DFT results

monoclinic Cu3Ag [C2/m, monoclinic] by r²SCAN -> unscreened plasma energy of free electrons 8.91 eV, least unscreened plasma energy over polarisations 8.81 eV, plasmonic quality −ε1/ε2 at 633 nm 1.7, sunlight absorbed by an opaque piece 18 %, daylight through a 10 nm film 44 %, width of hyperbolic range 0.00 eV
tetragonal BaRuAgP [P4/nmm, tetragonal] by r²SCAN -> unscreened plasma energy of free electrons 3.13 eV, least unscreened plasma energy over polarisations 1.85 eV, lowest plasmon 10.21 eV, plasmonic quality −ε1/ε2 at 633 nm 0.02, sunlight absorbed by an opaque piece 52 %, daylight through a 10 nm film 40 %